{"compound": "the gas-phase reaction SnMe2Cl2 → SnMe2Cl + Cl", "method": "a collision-limit estimate on PBE0-D3(BJ)", "remark": "not checked against measurements", "log10 of an upper bound on the high-pressure rate constant in s⁻¹ (200 °C)": -25.9, "log10 of an upper bound on the high-pressure rate constant in s⁻¹ (300 °C)": -18.4, "log10 of an upper bound on the high-pressure rate constant in s⁻¹ (400 °C)": -13.1}
{"compound": "gas-phase reaction ZrF(OH)3 → Zr(OH)3 + F", "method": "a collision-limit estimate on ωB97M(2)//PBE0-D3(BJ)", "remark": "not checked against measurements", "log10 of an upper bound on the high-pressure rate constant in s⁻¹ (200 °C)": -54.1, "log10 of an upper bound on the high-pressure rate constant in s⁻¹ (300 °C)": -41.8, "log10 of an upper bound on the high-pressure rate constant in s⁻¹ (400 °C)": -33.2}
{"compound": "gas-phase reaction InBr2 → InBr + Br", "method": "a collision-limit estimate on ωB97M(2)//PBE0-D3(BJ)", "remark": "not checked against measurements", "log10 of an upper bound on the high-pressure rate constant in s⁻¹ (200 °C)": -0.2, "log10 of an upper bound on the high-pressure rate constant in s⁻¹ (300 °C)": 2.5, "log10 of an upper bound on the high-pressure rate constant in s⁻¹ (400 °C)": 4.3}
{"compound": "gas-phase reaction Ru(PhEt)(cod) → Ru(PhEt) + cod", "system": "PhEt: ethylbenzene, cod: 1,5-cyclooctadiene", "method": "a collision-limit estimate on CCSD(T)//PBE0-D3(BJ)", "remark": "not checked against measurements", "log10 of an upper bound on the high-pressure rate constant in s⁻¹ (200 °C)": -21.7, "log10 of an upper bound on the high-pressure rate constant in s⁻¹ (300 °C)": -14.1, "log10 of an upper bound on the high-pressure rate constant in s⁻¹ (400 °C)": -8.8}